First-principles data

We ran DFT-r2SCAN on a Ga atom (bonded to 5 O; 3.75 Å from the defect) at interstitial H (charge -1; as a hydroxyl; nearest metals Ga at 2.2 Å, In at 2.5 Å, Zn at 2.6 Å, Ga at 2.7 Å and Ga at 2.8 Å) in a-InGaZnO4 (cooling rate 3 K/ps) (remark: such values missed their lab check; a learned potential made the glass; it may ionize in a larger cell; metals trap two of the electrons, and in HSE06 such forms are almost never as stable as charge +1; includes a lasting rearrangement of the glass) and found that its quadrupole coupling C_Q of ⁷¹Ga is -15.5 MHz and its field-gradient asymmetry η is 0.61.